First-principles data

Formula, Space group, Case, Method, Remark, Result
Ti2FePt (110), #123, 6.0 Å thick film, HSE06 hybrid DFT, -, vacuum work function 4.41 eV
ordered Zr0.4Ti0.6C, #166, "neutral C vacancy (V_C) (site 2 of 3), 40-atom supercell, referenced to the pure elements", HSE06 hybrid DFT, doubtful: it includes the strain energy of another functional's geometry, energy of formation 0.98 eV